Q: What does r2SCAN + a Boltzmann size-effect model give for D022 VNi3 ((101) top surface, current along [010], single crystal with fully diffuse surfaces) (remark: not checked against measurements; its bulk resistivity comes from a calculation that missed its lab check)?
A: The line resistivity at 295 K (5 nm CD, aspect ratio 1) is 33.8 μΩ·cm, the line resistivity at 295 K (10 nm CD, aspect ratio 1) is 24.3 μΩ·cm and the line resistivity at 295 K (20 nm CD, aspect ratio 1) is 19.1 μΩ·cm.

Q: What does r2SCAN + a Boltzmann size-effect model give for HfNi2Si2 (No. 139) ((111) top surface, current along [1-10], single crystal with fully diffuse surfaces) (remark: not checked against measurements; its bulk resistivity comes from a calculation that missed its lab check)?
A: The line resistivity at 295 K (5 nm CD, aspect ratio 1) is 34.7 μΩ·cm, the line resistivity at 295 K (10 nm CD, aspect ratio 1) is 25.7 μΩ·cm and the line resistivity at 295 K (20 nm CD, aspect ratio 1) is 20.6 μΩ·cm.